Calculated properties

With PET-OMat-S (machine-learned potential), we obtain for TiNiCo2Si2 (space group Pmc21) (1 + 1 superlattice) a bulk modulus of 183 GPa. With DFT (r2SCAN), we obtain for InGaPAs (space group P-4m2) (2/2 SL) a bulk modulus of 70 GPa. Calculations on CuIr (space group P4/nmm) (2/2 SL) with DFT-PBE yield a bulk modulus of 212 GPa. Calculations on gallium(III) antimonide with revPBE yield a bulk modulus of 43 GPa. Measurements on it find a bulk modulus of 55 GPa (cubic). With SevenNet-l3i5 (machine-learned potential), we obtain for Sn2S2SeTe (space group Pm) (remark: doubtful: it relaxed to a cell whose proportions differ from the given one's by over 8%) a bulk modulus of 17 GPa. Calculations on TaNbCN (space group P-6m2) (2/2 SL) with PET-MAD-S 1.6 (machine-learned potential) yield a bulk modulus of 256 GPa. Calculations on Zr3CN (space group R3m) with PET-OMat-S (machine-learned potential) yield a bulk modulus of 162 GPa. With DFT-PBE, we obtain for ordered AlSb0.5As0.5 (space group Pmn2_1) (2/2 SL) a bulk modulus of 57 GPa. With PET-MAD-S 1.6 (machine-learned potential), we obtain for BInP2 (space group P-4m2) a bulk modulus of 102 GPa. With SevenNet-0 (machine-learned potential), we obtain for CoNiTa4 (space group P4/mmm) (1/1 SL) a bulk modulus of 176 GPa. With GFN1-xTB (tight binding), we obtain for Pb3CdTe2Se2 (space group P21/m) (2 + 2 superlattice) a bulk modulus of 72 GPa. Calculations on Nb2TiMoN4 (space group P-3m1) (1/1 SL) with MACE-MPA-0 (machine-learned potential) yield a bulk modulus of 355 GPa. Calculations on ordered Hf2.5Ti2.5Nb (space group Pc) (2/2 SL) with PET-OMAD-S (machine-learned potential) yield a bulk modulus of 98 GPa. Calculations on SiGe (space group I-4m2) (3 + 3 superlattice) with SevenNet-0 (machine-learned potential) yield a bulk modulus of 69 GPa. Calculations on CoNiCu2 (space group P4mm) with PET-OMat-S (machine-learned potential) yield a bulk modulus of 166 GPa. With SevenNet-0 (machine-learned potential), we obtain for WTeO6 (space group R32) (2/2 SL) a bulk modulus of 70 GPa.